First-principles data

With ωB97X-D3(BJ), we obtain for the association complex formed by ScBr3 and BCl3 in the gas phase before they exchange ligands to yield ScBr2Cl and BBrCl2 (spin singlet) a scissile Sc–Br bond distance of 2.44 angstrom, a Mayer bond order (MBO) of the Sc–Br bond cleaved during the reaction of 1.01, a scissile B–Cl bond distance of 1.81 angstrom, a Mayer bond order (MBO) of the B–Cl bond cleaved during the reaction of 1.04, a d(Sc–Cl) for the bond formed by the reaction of 2.61 angstrom and a MBO of the Sc–Cl bond that forms in the reaction of 0.40.
With r2SCAN, we obtain for AlSb (space group F-43m) doped with 2.7×10²⁰ cm⁻³ C occupying 1.56% of the Al sublattice (periodic impurity array (q = 0), undoped r2SCAN+rVV10 latt. params., w/o SOC) (remark: not checked against measurements; one dopant per cell can't show mixed charge states) a number of itinerant carriers in the host bands per dopant of 0.00.
With LAK with a full core hole on r²SCAN geometries, we obtain for an O atom (neighbours Ga at 1.83 Å (which has 4 O), Ga at 1.84 Å (4 O), In at 2.19 Å (6 O)) in amorphous In-Ga mixed oxide with a molar In-to-Ga ratio of 1:5 (pristine, quenched model 6, 1 eV broadening, energies calibrated against the measured ZnO peak) (remark: such values missed their lab check; a learned potential made the glass) a photon energy at which the O K-edge absorption cross section first reaches 0.25 Mb of 532.52 eV, a normalized first moment of the O K-edge XAS spectrum over 528–548 eV of 538.57 eV, an oxygen K-edge absorption peak energy (1st of 2 peaks) of 534.7 eV and an O K-edge NEXAFS peak energy (2nd peak out of 2) of 545.4 eV.
Calculations on an N atom (bonded to 2 C and Zr, and to Cu of the surface; one of 3 alike) of intact adsorbed ZrCp(NMe2)3 on bare Cu(111) slab (adsorbed at an areal density of 0.67/nm²) with RPBE ΔSCF on r²SCAN+rVV10 geometries (remark: its lab check passed, but had no case like this) yield a N 1s binding energy (referenced to the Fermi level, calibrated to one measured line) of 398.47 eV.
With LAK on r²SCAN geometries, we obtain for an O atom (bonded to 3 In and 1 Zn; 2.98 Å from the defect) at interstitial H (charge +1; as a hydroxyl; nearest metals In at 2.6 Å, Ga at 2.7 Å, In at 2.7 Å, In at 3.3 Å and In at 3.4 Å) in amorphous In-Ga-Zn oxide (In:Ga:Zn = 10:1:1) (remark: such values missed their lab check; a learned potential made the glass; includes a lasting rearrangement of the glass) a nuclear quadrupole coupling constant C_Q of ¹⁷O of -4.01 MHz.
With HSE06, we obtain for the (C_Si + S_O) complex in quartz (SiO2) [P3221] (charge +1, spin 1/2, about C1 symmetry, nucleus: S with 1 Si at 2.09 Å, part of the defect and with the most spin) (remark: the isotropic part lacks core polarization) an isotropic component of the sulfur-33 hyperfine interaction of 7.92 MHz and a b(³³S) [A∥ = a + 2b] of 83.4 MHz.
Calculations on an ordered monolayer of the carboxylic acid C13H26O2 (R-COOH → RCOO* + ½ H2, R = dodecyl) on adsorbate-free Al(111) surface (4.84 × 10¹⁴ molecules/cm², 1 per cell) with BEEF-vdW on rev-vdW-DF2 geometries (remark: not checked against measurements; a thicker slab binds a little more weakly) yield an energy change per molecule on reaction of the gas with the uncoated surface (negative if energy is released) of -2.32 eV.
Calculations on 2H-WS2 (space group P63/mmc) with Si replacing 2.08% of the S atoms (7.7×10²⁰ cm⁻³) (layered crystal in bulk form, neutral dopant superlattice, r2SCAN+rVV10 cell parameters of the undoped host, SOC excluded) with HSE06 on r²SCAN+rVV10 geometries (remark: not checked against measurements; the valence band edge is ill-defined) yield a valence band edge shift due to doping (lowest split component) of -0.241 eV, a VBM spectral weight (lowest split component) of 58 %, a dopant-induced energy shift of the second-lowest-lying state split from the valence-band edge of 0.602 eV and a Bloch spectral weight of the second level of the split VBM in order of increasing energy of 40 %.
Calculations on the reaction Ti(NMe2)4 → Ti(NMe2)3* + NMe2* (dissociative adsorption) on unpassivated Ge(100) p(2×2) surface with buckled dimers (slab model with a 1.28 nm² lateral cell) with r²SCAN+rVV10 (remark: the saddle covers only a later part of the step) yield a zero-point energy correction to the transition-state energy relative to the separated reactants of 0.05 eV.
With PBEsol, we obtain for the band of the antisymmetric Si-C stretch of CH3 bonded to Si (mixed with the rock of CH3 bonded to Si; one mode per cell) at the reacting site after the step SiMe3(NMe2) → SiMe3* + NMe2* on bare Au(111) (1.2 nm² cell) (remark: the real surface's full reconstruction is left out; the product may have lower forms) a mean length of the bonds involved in the stretch of 1.877 angstrom.
With harmonic transition-state theory on rev-vdW-DF2, we obtain for the step CCHCHCHC* → CHCHCHC* + C* on θ-CuAl2(101) terminated by both Al and Cu (remark: this method missed its lab check on barriers; the surface itself rearranges) a decadic logarithm of the forward rate coefficient in s⁻¹ at 200 °C of 0.6, a decadic logarithm of the forward rate coefficient in s⁻¹ at 300 °C of 2.8, a decadic logarithm of the forward rate coefficient in s⁻¹ at 400 °C of 4.4 and a common logarithm of the rate constant of the back reaction in s⁻¹ per site, at 300 °C and unit coverages of 7.1.
Calculations on the gas-phase insertion reaction of SiH2 with RuCl4 giving Ru(SiH2Cl)Cl3 with ωB97X-D3(BJ) (remark: a ground state's spin is unsure) yield an entropy change of the reaction at 298 K and 1 bar of -136.1 J/(mol K) and a ZPE contribution to the enthalpy of reaction of 18.3 kJ/mol.
With rev-vdW-DF2, we obtain for I substituting for one Ti atom at a depth of 5.1 Å in Si/Ti-terminated TiSi(210) (axes b < c < a) (remark: this method missed its lab check on pure metals) an energy to replace one titanium atom with iodine, referred to gaseous HI less half a molecule of H2 and to solid titanium of 6.12 eV.
With r²SCAN+rVV10, we obtain for the etch step HF(g) → F (on 1 Al) + H (on 1 O) (HF splitting its H-F bond, starting over Al and O) on hydroxylated α-Al2O3(1-102) slab with a terminal OH density of 4.1 nm⁻² and a bridging OH density of 4.1 nm⁻² (simulation box with 1.22 nm² in-plane area) (remark: not checked against measurements; no saddle was found) an E_act (measured from the beginning of the reaction pathway) of 0.00 eV.
With rev-vdW-DF2, we obtain for subsurface interstitial H under the Al/Ru-terminated RuAl(110) surface (the most weakly bound atom of an adsorbed layer of 10.5 H atoms/nm² (8 per cell), with the others left on the surface, most stable site 2.15 to 4.3 Å deep) (remark: this method missed its lab check on pure metals) an energy relative to adsorbed H of 0.88 eV.
With HSE06, we obtain for Si in place of C close to the boundary between the SiO2 film and the 4H-SiC(11-20) substrate (on the 4H-SiC side, 3.8 Å from interface 1, site with 4 Si nearest neighbors) (remark: one site in one model; this method missed its lab check) an A_iso(29Si) of the atom with the highest spin population, q = +1 of -0.8 MHz.
With DD-PBE0 on HSE06 geometries, we obtain for the (Sc_Mg + v_O) complex in rock salt MgO (q = 0, S = 1/2, approximately C_2v symmetry) a spin population summed over all Mg atoms of 0.17 electrons, a spin population summed over all O atoms of 0.15 electrons and a spin population summed over all Sc atoms of 0.68 electrons.
With r²SCAN-D4//ωB97X-D3(BJ), we obtain for the exchange reaction WH3Cl3(g) + SiH4(g) → WH4Cl2(g) + SiH3Cl(g) (remark: not checked against measurements) a molar reaction enthalpy Δ_rH at T = 298 K of 28.1 kJ/mol.
With r²SCAN+rVV10, we obtain for the etch step HBr(g) → Br (on 1 W) + H (on 1 O) (HBr splitting its H-Br bond, starting over W and O) on pristine monoclinic WO3(001) (periodic surface cell, 1.08 nm² in area) a ΔZPE of adsorption before reaction of 0.03 eV and a ZPE correction to the reaction energy (separated reactants → product) of 0.10 eV.
With r2SCAN, we obtain for B_S in ordered ZnSe0.25S0.75 [P-43m] (alloy with an ordered atomic arrangement) (remark: this charge state isn't settled) a shortest B–S separation, defect charge +5 of 1.82 angstrom, an off-center distance of the B dopant, charge state +5 of 2.84 angstrom, a shortest B–S separation, defect charge +3 of 1.84 angstrom, an off-center distance of the B dopant, charge state +3 of 2.37 angstrom, a shortest B–Zn separation, defect charge 0 of 2.13 angstrom and an off-center distance of the B dopant, charge state 0 of 0.06 angstrom.
With r²SCAN+rVV10, we obtain for the band of the bend of CH bonded to two C and two Mo (mixed with the bend of CH bonded to two C and Mo; C-C stretch of CH bonded to two C and Mo; the 4th highest in wavenumber of 7 such; 2 modes per cell) at the reacting site after the step RuCp2 → Ru(C5H5)* + C5H5* on bare Mo(110) (1.1 nm² cell) (remark: not checked against measurements; the product may have lower forms) an IR intensity per cell with the field normal to the surface of 0.9 km/mol.
With rev-vdW-DF2, we obtain for a monolayer of ZrS2 atop a polar Al2Se3 monolayer isostructural with α-In2Se3 (1×1 cell on a 1×1 polar layer, mismatch taken up by the polar layer, as its dipole flips from pointing away from ZrS2 to pointing at it) (remark: not checked against measurements; rough, as the gap is nearly or fully closed) a change in the vacuum electrostatic potential offset V_top − V_bottom of 2.758 V, a Δ[E_VBM(ZrS2) − E_VBM(polar layer)] of -0.968 eV, a change in the ZrS2 conduction band edge measured from the polar layer's conduction band edge of -1.024 eV and a change in the site-averaged electrostatic potential difference (ZrS2 minus polar layer) of 0.997 V.
Calculations on Pd on Zr's site in monoclinic ZrO2 [P21/c] (charge +2, spin 1, about C1 symmetry, nucleus: O with 1 Pd at 1.99 Å and 2 Zr at 2.33 to 2.45 Å, with the most spin) with DD-PBE0 on HSE06 geometries (remark: a lower, rearranged state exists) yield an a_iso(¹⁷O) of -28.4 MHz, a ¹⁷O dipolar hyperfine coupling T (A∥ = a_iso + 2T) of -60.2 MHz, an eQV_zz/h at the ¹⁷O nucleus of -11.4 MHz and an integrated spin magnetization in the atom's Voronoi volume of 0.861 electrons.
Calculations on C migration by the interstitial mechanism in PtAl2 [Fm-3m] (at rest C takes a site of Pt and pushes that atom out, under 1 bar each of CH4 and H2, as if the solution stayed dilute and no compound formed) with PBEsol + harmonic transition-state theory on rescaled r²SCAN geometries and vibrations (remark: not checked against measurements; the lowest interstitial has a host atom off its site, which may take a high barrier to reach; in the undisturbed crystal it would dissolve less, bind to vacancies more strongly and perhaps move faster) yield a common logarithm of the permeability coefficient in atoms per metre per second at 100 °C of -34.0, a common logarithm of the permeability coefficient in atoms per metre per second at 400 °C of -6.3 and a common logarithm of the permeability coefficient in atoms per metre per second at 800 °C of 6.8.
With B3LYP-D4/C-PCM, we obtain for the intermediate in the aqueous oxidation of the Ge-Si bond of Ge(SiH3)3-SiH3 (a cluster model of SiGe) by H2O2 with HF (3 further explicit waters, etchant at 1 mol/L, its parts already together, multistep oxidation; at this point: with the bond whole) a Ge(central)–Si(leaving) bond length of 2.427 angstrom.
Calculations on the (B_Si + v_Si) complex in zinc blende Si0.5Ge0.5 (chemically ordered alloy, total spin moment of 2 μ_B in the -1 charge state and 1 μ_B in the -2 charge state) with DD-r²SCAN (remark: the spin is unsure; the pair isn't bound at some charges; such values missed their lab check) yield an emission bandwidth at 0 K for electron capture by a center of charge -1 of 0.09 eV and a FWHM at 0 K of the luminescence from hole capture by a centre of charge -2 of 0.09 eV.
Calculations on SiGe (space group F-43m) doped with 7.3×10²⁰ cm⁻³ Se occupying 3.12% of the Ge sublattice (ordered alloy, neutral dopants in a periodic supercell, undoped r2SCAN lattice parameters, without SOC) with r2SCAN (remark: not checked against measurements; its carriers are neither clearly free nor bound) yield a conduction band energy at the L point with respect to the CBM in the pristine host of 0.421 eV.
Calculations on the band of the skeletal bend at C bonded to three C and N (mixed with the rock of CH3 bonded to C; skeletal bend at Mo bonded to three N and Si; the higher in wavenumber of 2 such; one mode per cell) at the reacting site after the step Si-H* + Mo(NtBu)2(NMe2)2 → Si-Mo(NtBu)2(NMe2)* + HNMe2 on H/Si(100)-(2×1) at 1 ML coverage (one H on each dimerized Si) (computational cell 1.2 nm² in area) with rev-vdW-DF2 (remark: the product may have lower forms) yield a harmonic frequency ω of 453 cm⁻¹.
With rev-vdW-DF2, we obtain for an ordered monolayer of the carboxylic acid C12H22O2 (R-COOH → RCOO* + ½ H2, R = undec-10-enyl) on adsorbate-free Ir(111) surface (3.93 × 10¹⁴ molecules/cm², 1 per cell) (remark: this kind of calculation missed its lab check) a monolayer thickness (top atom of the uncoated surface to top atom of the molecules, excluding H) of 12.8 angstrom.
With PBE0-D3(BJ) on r²SCAN+rVV10 geometries, we obtain for the reaction Ge-Se + CH3OH → Ge-OCH3 + H-Se of one molecule with one Ge-Se bond in amorphous phase of GeSe (single 2.36 Å bond picked for low TS energy, attacked Ge 4-fold coordinated by Se, leaving Se 2-fold coordinated by Ge, bond angle at that Se 97°) (remark: a learned potential made the glass) a calculated E_LUMO − E_HOMO at Γ for the starting cell without the molecule of 1.99 eV, a calculated supercell band gap at Γ with the unreacted molecule nearby of 2.02 eV and a calculated band gap E_g of the simulation cell (Γ point, product) of 2.02 eV.
With harmonic transition-state theory on r²SCAN+rVV10//rev-vdW-DF2, we obtain for the loss of H from cyclo[CH2CHCHCHCHCH](a) to yield C6H6(a) + H(a) on Pt(111) (remark: the same calculation in rev-vdW-DF2 missed its lab check on barriers) a decadic logarithm of the forward rate coefficient in s⁻¹ at 200 °C of 7.7, a decadic logarithm of the forward rate coefficient in s⁻¹ at 300 °C of 8.8, a decadic logarithm of the forward rate coefficient in s⁻¹ at 400 °C of 9.5 and a common logarithm of the rate constant of the back reaction in s⁻¹ per site, at 300 °C and unit coverages of 2.8.
Calculations on Zr-substituted Hf site at the (011) twin boundary of monoclinic-phase HfO2 (most stable site, charge 0, one solute atom per 1.13 nm²) with r2SCAN yield a d_min(Zr-O) at the Zr solute of 2.04 angstrom, a Bader charge of the zirconium solute of 2.70 e and a Voronoi polyhedral volume of the Zr solute atom of 9.4 Å^3.